First-principles data

trigonal Ge3SSe3Te2 [P3m1], (0001) biaxial strain, ε = -3.6% by r2SCAN+D3(BJ) => strain along the (0001) plane normal 3.406 %
rhombohedral W2CoAl3 [R-3m], (0001) biaxial strain, ε = +1.5% by DFT-r2SCAN => strain along the (0001) plane normal -0.696 %
rhombohedral Sn2Ge5Se7 [R-3m], (0001) biaxial strain, ε = +1.5% by DFT-r2SCAN => strain along the (0001) plane normal -1.282 %
trigonal GaAl2As3 [P3m1], (0001) biaxial strain, ε = +2.4% by DFT-HSE06 => strain along the (0001) plane normal -1.049 %
rhombohedral RbBrCl2 [R-3m], (0001) biaxial strain, ε = -1% by DFT-HSE06 => strain along the (0001) plane normal 0.420 %
BaNi3 [R-3m], +3% biaxial strain in the (0001) plane by DFT-r2SCAN => strain along the (0001) plane normal -0.974 %
trigonal Mg2LaAs2 [P-3m1], (0001) biaxial strain, ε = +1.5% by DFT-r2SCAN => strain along the (0001) plane normal -1.169 %
trigonal NbSnS2Se2 [P-3m1], (0001) biaxial strain, ε = +0.5% by r2SCAN+D3(BJ) => strain along the (0001) plane normal -0.347 %